Computed values

PBEsol+D3(BJ)+SOC run on CuI, sheet, two layers, turned 180°, I over I finished: ionization potential = 4.42 eV